Computed values

At the r²SCAN level, tetragonal Ti3Pd2 (P4/mmm) shows a density of states within about 0.2 eV of the Fermi level of 0.985 states/eV per atom, a spin polarisation near the Fermi level of 10.09 % and a largest spin moment on one atom of 0.733 μB.
At the GGA-PBEsol level, the (111) surface of Ni6In2C (Fm-3m) (4.3 Å film) shows a density of states within about 0.2 eV of the Fermi level of 0.489 states/eV per atom.
According to vdW-DF2, orthorhombic Sc3CAs (Cmcm) has a density of states within about 0.2 eV of the Fermi level of 0.821 states/eV per atom.
At the r2SCAN+D3(BJ) level, a (110)-oriented surface of monoclinic Sr3Pt4Ge2 (C2/m) (7.9 Å film) shows a density of states within about 0.2 eV of the Fermi level of 0.470 states/eV per atom.
At the HSE06 level, a (010)-oriented surface of orthorhombic TaRhP (Pnma) (5.6 Å film) shows a density of states within about 0.2 eV of the Fermi level of 0.515 states/eV per atom.
At the BLYP level, the (11-20) surface of MgYNi2Si2 (P-3m1) (6.0 Å film) shows a density of states within about 0.2 eV of the Fermi level of 0.642 states/eV per atom.
According to r2SCAN+rVV10, a (100)-oriented surface of tetragonal Zr4NiGa (I422) (13.3 Å film) has a density of states within about 0.2 eV of the Fermi level of 1.145 states/eV per atom.
According to GGA-PBEsol, a (110)-oriented surface of monoclinic Rb2TcBr2I4 (C2/m) (12.3 Å film) has a density of states within about 0.2 eV of the Fermi level of 1.196 states/eV per atom.
At the PBEsol+SOC level, the (10-10) surface of WNi2 (P6/mmm) (7.0 Å film) shows a density of states within about 0.2 eV of the Fermi level of 1.035 states/eV per atom.
According to GGA-PBEsol, a (111)-oriented surface of cubic Mn2Rh6B (Fm-3m) (4.5 Å film) has a density of states within about 0.2 eV of the Fermi level of 1.464 states/eV per atom, a spin polarisation near the Fermi level of 28.02 % and a largest spin moment on one atom of 3.826 μB.
At the HSE06 level, a (10-10)-oriented surface of trigonal IrPt2 (P-3m1) (7.2 Å film) (remark: doubtful) shows a density of states within about 0.2 eV of the Fermi level of 0.776 states/eV per atom.
According to r2SCAN+rVV10, cubic YPdNiIn (F-43m) has a density of states within about 0.2 eV of the Fermi level of 0.560 states/eV per atom and a mean Fermi velocity of 5.836 10⁵ m/s.
According to r2SCAN+rVV10, a (10-10)-oriented surface of rhombohedral BaNi2Si (R-3m) (11.6 Å film) has a density of states within about 0.2 eV of the Fermi level of 0.661 states/eV per atom.
At the r²SCAN level, a (311)-oriented surface of L12 TiPt3 (3.5 Å film) shows a density of states within about 0.2 eV of the Fermi level of 0.866 states/eV per atom.
At the GGA-PBEsol level, a (11-20)-oriented surface of rhombohedral Ba2Pd6CuP (R-3m) (6.8 Å film) shows a density of states within about 0.2 eV of the Fermi level of 0.511 states/eV per atom.
According to HSE06, Hf4TiC5 (I4/m) has a density of states within about 0.2 eV of the Fermi level of 0.095 states/eV per atom.
According to r2SCAN+SOC, a (110)-oriented surface of half-Heusler MgPdSb (F-43m) (15.5 Å film) (remark: doubtful) has a density of states within about 0.2 eV of the Fermi level of 0.411 states/eV per atom.
According to GGA-PBEsol, a (001) film of La2Ni3Si2 (about 12 Å thick (on the ordered crystal's own axes), with Cu for the outermost Ni) has a density of states within about 0.2 eV of the Fermi level of 0.781 states/eV per atom.
According to HSE06, the (110) surface of YTi2Co3 (P4/mmm) (10.5 Å film) has a density of states within about 0.2 eV of the Fermi level of 0.617 states/eV per atom.
According to LDA+SOC, cubic Ra2Sn (Fm-3m) has a density of states within about 0.2 eV of the Fermi level of 0.370 states/eV per atom and a mean Fermi velocity of 1.910 10⁵ m/s.
At the HSE06 level, a (10-11)-oriented surface of trigonal LaGa2Si2 (P-3m1) (13.0 Å film) shows a density of states within about 0.2 eV of the Fermi level of 0.249 states/eV per atom.
At the GGA-PBEsol level, the (001) surface of YPo (Fm-3m) (9.4 Å film) shows a density of states within about 0.2 eV of the Fermi level of 0.564 states/eV per atom.
At the GGA-PBEsol level, a slab model of the (10-10) surface of VNi3 (about 8 Å thick, with Cu for the outermost Ni) shows a density of states within about 0.2 eV of the Fermi level of 0.754 states/eV per atom.
According to r²SCAN, tetragonal Ru4Ir4Co (I4/mmm) has a density of states within about 0.2 eV of the Fermi level of 0.879 states/eV per atom.
At the r²SCAN level, a (0001)-oriented surface of rhombohedral TiW3 (R-3m) (5.5 Å film) shows a density of states within about 0.2 eV of the Fermi level of 1.087 states/eV per atom.
At the r²SCAN level, tetragonal Fe5Al4Si (P4/mmm) shows a density of states within about 0.2 eV of the Fermi level of 0.792 states/eV per atom, a spin polarisation near the Fermi level of -69.22 % and a largest spin moment on one atom of 0.943 μB.
According to HSE06, IrRh2Co4 (C2/m) has a density of states within about 0.2 eV of the Fermi level of 0.414 states/eV per atom, a spin polarisation near the Fermi level of -47.21 % and a largest spin moment on one atom of 2.211 μB.
At the r2SCAN+SOC level, a (110)-oriented surface of tetragonal Ca2LaY (P4mm) (5.3 Å film) (remark: doubtful) shows a density of states within about 0.2 eV of the Fermi level of 1.550 states/eV per atom.
At the GGA-PBEsol level, a (10-10)-oriented surface of trigonal ZrTiMn4 (P-3m1) (12.4 Å film) shows a density of states within about 0.2 eV of the Fermi level of 1.289 states/eV per atom.
According to GGA-PBEsol, a (11-20)-oriented surface of rhombohedral BaRh2Zn (R-3m) (6.6 Å film) has a density of states within about 0.2 eV of the Fermi level of 1.021 states/eV per atom.
At the r2SCAN+SOC level, a (10-11)-oriented surface of rhombohedral Pd2AuSi4 (R-3m) (10.0 Å film) shows a density of states within about 0.2 eV of the Fermi level of 0.306 states/eV per atom.
At the r²SCAN level, a slab model of the (100) surface of YFe4Ge2 (about 7 Å thick) shows a density of states within about 0.2 eV of the Fermi level of 0.842 states/eV per atom, a spin polarisation near the Fermi level of -30.53 % and a largest spin moment on one atom of 2.656 μB.